Computed values

compound	space group	system	functional	remark	result
elementary step SiH3CH3* → CH3* + SiH3* over the Si termination of TaSi2(10-12) in the presence of preadsorbed bromine (7.9 atoms/nm²)	-	cell cross-section 1.53 nm^2	rev-vdW-DF2	not checked against measurements; the surface itself rearranges; an adsorbed state may be short-lived; the layer has a lower arrangement that the search missed; may include a further rebuilding of the surface	Δ_rE for separately adsorbed species 1.68 eV
2H-WSe2	P63/mmc	N on Se's site next to P on Se's site, 2H polytype, at the measured lattice, charge 0, C1 symmetry, local vibrational mode: the 5th highest of 7	r2SCAN	-	harm. freq. 348 1/cm
HfZrO4	Pc	Ta substitutional on Hf neighboring an O interstitial (Ta(Hf)–O(i)), polar orthorhombic phase, Hf and Zr in alternate (001) planes, charge -2, spin 1/2, about C1 symmetry, nucleus: Ta with 8 O at 2.00 to 2.65 Å, part of the defect and with the most spin	HSE06	-	Voronoi spin population of the atom 0.686 electrons; s contribution to the site's PAW-sphere spin magnetisation 0.100 electrons; d-orbital spin population in the atom's PAW sphere 0.666 electrons; f-electron spin density integrated over the atomic PAW sphere 0.001 electrons
near-interface N-Ga3 dangling bond for Al2SiO5 on GaN(0001)	-	1.1 Å into the GaN from interface 2, the N face, (000-1), of GaN against Al2SiO5, total charge 0, reaction: N• + H2 → N-H + H	HSE06	one path at one site in one model; the dangling bond's spin starts on another atom; not checked against measurements	reaction energy at infinite separation of reactants and products -0.33 eV
GaAl7N8	Cm	Gd substitutional on Ga (Gd(Ga)), ordered alloy	DD-RSH-CAM	-	nearest-neighbor Gd-N distance (charge state +1) 2.17 Å; gadolinium displacement from the lattice site in the +1 charge state 0.16 Å; nearest-neighbor Gd-N distance (charge state 0) 2.18 Å; gadolinium displacement from the lattice site in the 0 charge state 0.04 Å
β-Si3N4(0001) with NH2 and NH coverages of 6.0 and 6.0 nm⁻²	-	band of the scissor of NH2 bonded to Si (the higher in wavenumber of 2 such; one mode per cell) at the reacting site after the step Ru(chd)(CO)3 → Ru(chd)(CO)2* + CO (chd = 1,3-cyclohexadiene), supercell cross-section 1.5 nm²	rev-vdW-DF2	such values missed their lab check in r2SCAN+rVV10; the product may have lower forms	harm. freq. 1523 1/cm
the reaction Si2Cl6* → SiCl2SiCl3* + Cl* on Ni-terminated δ-Ni2Si(100) (axes b < a < c) precovered with 3.8 Cl per nm²	-	1.05 nm² cell	r2SCAN+rVV10//rev-vdW-DF2	the same calculation in rev-vdW-DF2 missed its lab check on clean surfaces' barriers; the layer rearranges into a higher form than its reference, and a lower one may exist; DFT didn't follow the whole path	E_a from the adsorbed reactant 0.60 eV
In-Ga-Zn oxide (amorphous, 1:1:2 metal atomic ratio)	-	O atom (bonded to 2 Ga and 2 Zn; 3.91 Å from the defect) at an O vacancy with one H 3.1 Å away (charge -1; as H on metal; the missing O was bonded to 2 Ga and 1 Zn; the metals nearest to the vacant site are In at 1.8 Å, Zn at 2.1 Å, Ga at 2.7 Å, In at 3.0 Å and Ga at 3.1 Å)	r2SCAN	not checked against measurements; a learned potential made the glass; it may ionize in a larger cell; metals trap two of the electrons, and in HSE06 such forms are almost never as stable as charge +1; without the cell's charged background, about 0.2 eV higher per unit of positive charge; with the core hole its sign may differ	initial-state O 1s core-level binding energy shift relative to the O average in the defect-free film 1.28 eV; initial-state oxygen 1s core-electron binding energy minus that of the same atom without the defect -0.08 eV
the reaction HfBr4(g) + SiCl4(g) + 4 H2(g) → HfSi(s) + 4 HBr(g) + 4 HCl(g)	-	-	optB88-vdW//rev-vdW-DF2	this method missed its lab check, putting depositions too far uphill	ΔE_elec of reaction 7.42 eV; Gibbs free energy of reaction at 200 °C and 1 bar partial pressure of each gas 5.92 eV; Gibbs free energy of reaction at 300 °C and 1 bar partial pressure of each gas 5.61 eV; Gibbs free energy of reaction at 400 °C and 1 bar partial pressure of each gas 5.31 eV
zinc-blende SiGe	F-43m	vanadium (V, which isn't a vacancy) on Si's site, an ordered alloy, charge -1, spin 1, about Td symmetry, nucleus: V with 4 Ge at 2.47 Å, part of the defect and with the most spin	r2SCAN on HSE06 geometries	transition-metal guests' couplings missed their lab check; the orbital term is left out, and may be large	isotropic ⁵¹V hyperfine coupling constant 44.9 MHz; axial anisotropy (A_∥ − A_iso)/2 of the ⁵¹V hyperfine tensor 0.00 MHz
SiH2CH3_ad on the mixed Co–Si termination of CoSi(100) already covered by Si adatoms at an areal density of 13.7 nm⁻²	-	cell cross-section 1.17 nm^2	rev-vdW-DF2	-	shortest bond between an Si atom of the adsorbate and an Si atom of the surface 2.35 Å; internal C-H bond length of the adsorbate 1.10 Å; internal C-Si bond length of the adsorbate 1.88 Å; internal Si-H bond length of the adsorbate 1.50 Å
ScF3(100) at its sixfold site	-	reaction Sc(NMe2)2* + F* + Ga(NMe2)3(g) → Sc(NMe2)3* + GaF(NMe2)2(g) at a top Sc atom (originally bonded to 6 F), 1.62 nm² cell	RPBE//r2SCAN+rVV10	not checked against measurements; a state may be metastable	ligand uptake energy (negative = exothermic) 1.91 eV
aqueous Cd-Te scission with H3PO4 as the etching species (Cd(OH)(H2O)2-TeH cluster for CdTe)	-	plus 3 explicit H2O, etchant conc. 1 M, route beginning with attachment of the incoming group to the metal	ωB97M-V/SMD//B3LYP-D4	this method missed its lab check; a structure keeps a stray imaginary mode; includes the metal's uptake of water; the metal may hold too few waters	electronic energy change on forming the reactant complex from the isolated reactants -142.1 kJ/mol; ΔE_elec of TS1 (Cd-O formation) vs. separated reactants -122.5 kJ/mol; INT electronic energy vs. separated reactants (non-water ligand added to metal, target bond unbroken) -147.1 kJ/mol; electronic energy of the second transition state relative to the separated reactants (Cd-O forms and Cd-Te breaks) -78.6 kJ/mol; ΔE_el(separated reactants → product complex) -82.2 kJ/mol
bulk Cu2O	Pn-3m	etch reaction 1/2 Cu2O(s) + HCl(g) + 2 pyridine(g) → CuCl(py)2(g) + 0.5 H2O(g) (py = pyridine)	rev-vdW-DF2//r2SCAN+rVV10	only r2SCAN+rVV10 has a lab check's verdict	overall reaction energy per removed atom -0.85 eV
P-doped layered hexagonal Al0.75Sc0.25N, held flat, with P on 2.08% of anion sites	-	0 GPa, Al36Sc12PN47 quasirandom supercell, single configuration	HSE06 on r2SCAN+rVV10 geometries	not checked against measurements	relative energy with respect to the wurtzite phase 151.4 meV per formula unit
BN	P63/mmc	layered hexagonal structure, in tension along [2-1-10], other stresses relaxed	r2SCAN+rVV10	past the first instability in r2SCAN+rVV10	B-N bond length (most elongated bond of this type) under a tensile strain of 40% 1.880 Å
transition state for conversion of Rh(CH3O)2F4 and CH3OH into Rh(CH3O)3F3 and HF by homogeneous vapor-phase protonolysis	-	quartet pathway	ωB97X-D3(BJ)	-	length of the developing hydrogen–fluorine bond 0.95 Å; MBO of the forming H–F bond 0.89
In-Ga-Zn oxide (amorphous, 2:1:3 metal atomic ratio)	-	O atom (bonded to 1 In and 3 Zn at 1.97 to 2.10 Å), sample 7, generated by quenching, no defect introduced	HSE06 on r2SCAN geometries	such values missed their lab check; a learned potential made the glass	¹⁷O C_Q -3.06 MHz
ZrC	Fm-3m	[100] tensile deformation with full transverse and shear relaxation	r2SCAN	-	small-strain Young's modulus 429 GPa
amorphous In-Zn oxide (In:Zn = 2:1)	-	10 non-hydroxyl O atoms (those within 4 Å of the defect) at interstitial H (charge -1; as a hydroxyl; nearest metals Zn at 2.4 Å, Zn at 2.6 Å, In at 2.7 Å, In at 2.8 Å and In at 2.8 Å)	r2SCAN	not checked against measurements; a learned potential made the glass; it may ionize in a larger cell; metals trap two of the electrons, and in HSE06 such forms are almost never as stable as charge +1; without the cell's charged background, about 0.2 eV higher per unit of positive charge	mean O 1s ΔBE (initial state, same atoms, defective minus defect-free) 0.00 eV
the aqueous cleavage of the Al-O bond of Al(OH)2(H2O)-OSi(OH)3 (a cluster model of a silicate of Al) by two HF	-	3 further explicit waters, etchant at 1 mol/L, its parts already together, a path on which the metal first binds the new group	LC-ωPBE-D3(BJ)/SMD//B3LYP-D4	this method missed its lab check; includes the metal's uptake of water; the metal may hold too few waters; forms with a further bridge, which can be much lower, were left out	Gibbs free energy of the product complex relative to the separated reactants at 25 °C -74.7 kJ/mol
the gas-phase dissociative ionization e⁻ + Rh(iPr-amd)(C2H4) → Rh(iPr-amd) + C2H4⁺ + 2 e⁻	-	iPr-amd: N,N'-diisopropylacetamidinato	PBE0-D3(BJ)//ωB97X-D3(BJ)	not checked against measurements; a ground state's spin is unsure	0 K thermochemical threshold energy 12.22 eV
CH2C* + O* → CHC* + OH* step on the (100) surface of Ir	-	-	rev-vdW-DF2	not checked against measurements	Δ_rE for separately adsorbed species -0.36 eV
substitutional Al on the Si site near the interface of SiO2 on the polar faces of Al0.25Ga0.75N	-	5.7 Å into the amorphous SiO2 from interface 2, the N face, (000-1), of Al0.25Ga0.75N against SiO2, at a site bonded to 4 O, Fermi level at the VBM of Al0.25Ga0.75N, against fcc Al and Si	HSE06	one site in one model; includes a wider rearrangement of the stack; not converged with the cell's size; a hybrid's energy for a metal is a doubtful reference; not checked against measurements	formation energy (q = +2) 1.35 eV
In-Ga-Zn oxide (amorphous, 3:2:1 metal atomic ratio)	-	O atom (bonded to 4 In; 3.16 Å from the defect) at an O vacancy holding one H (charge +1; as H on metal; the missing O was bonded to 2 In and 1 Ga; nearest metals In at 1.9 Å, In at 2.1 Å, Ga at 2.7 Å, Ga at 3.1 Å and Ga at 3.4 Å)	HSE06 on r2SCAN geometries	such values missed their lab check; a learned potential made the glass	¹⁷O C_Q 1.51 MHz
one H atom on free-standing graphene with a six-atom hole (one ring) whose 6 rim atoms each carry one H	-	-	RPBE-D3(0) on r2SCAN+rVV10 geometries	barely checked against measurements	adsorption energy E_ads at the most favourable site (referenced to the free atom, positive means bound) 1.93 eV; energy relative to ½ H2, at its deepest site 0.36 eV; deepest-site energy referenced to an adatom on the defect-free sheet -1.10 eV
(Mg, Ta) co-doped monoclinic Hf0.5Zr0.5O2 (P21/c) with 3.12% Mg and 6.25% Ta on the cation sites	-	0 GPa, Zr15Hf14Ta2MgO64 quasirandom supercell, single configuration	HSE06	not checked against measurements	tr(ε_∞)/3 4.40
B_Si at the Σ5 (310)[001] STGB in diamond-cubic Si	-	q = 0, areal solute density of 1 per 0.94 nm²	r2SCAN	not checked against measurements; a carrier is delocalized, so it depends on the cell's size	segregation energy at the preferred site with respect to the substitutional position in bulk Si (negative = exothermic) -0.12 eV
a Si dangling bond (backed by two N and one O) near the interface of Si4O5N2 on Si(001)	-	1.9 Å into the amorphous Si4O5N2 from interface 1, total charge 0, reaction: Si• + H2S → Si-SH + H	RPBE	one path at one site in one model; no saddle lies above both ends; not checked against measurements	E_TS relative to neutral DB + H2S(g) 1.18 eV
alpha-cristobalite SiO2 (101) surface bearing 4.9 F per square nanometre	-	ligand transfer F* + Al(CH3)2(OCH3) → OCH3* + AlF(CH3)2, which hands OCH3 to a top Si atom (originally bonded to 3 O and 1 F), 1.63 nm^2 surface supercell	rev-vdW-DF2//r2SCAN+rVV10	not checked against measurements	binding energy of the reactant on the surface before reaction (negative if bound) -1.02 eV; energy change of reaction, separated reactants to products after desorption -0.35 eV
wurtzite ZnO	P63mc	Ir substitutional on Zn (Ir(Zn)), most stable geometry for each charge state	DD-r2SCAN	not checked against measurements	defect relaxation volume in charge state +3 at E_F = E_VBM 16.8 Å3; relaxation volume ΔV_rel of the +3 charge state, Fermi energy at the conduction band edge 24.2 Å3; change in formation energy per unit tensile biaxial strain in the (001) plane for charge state +3 with the Fermi level at the valence band maximum -261 meV/%; strain sensitivity of the charged-state formation energy at the VBM, q = +3, uniaxial tensile stress along [100], signed per unit tensile strain -71 meV/%
aqueous hydrolysis of the Si–N bond in the silicon nitride cluster model Si(NHSiH3)2(OH)–NHSiH3, assisted by acetic acid	-	microsolvated by 3 extra waters, 1 mol/L etchant, associative route, not the most favorable path found	ωB97M-V/SMD//B3LYP-D4	this method missed its lab check; ωB97M-V's Si-N barriers are far below those from measured etch rates	Gibbs energy of activation at 25 °C taken as the largest increase from the reactants or any preceding minimum 62.1 kJ/mol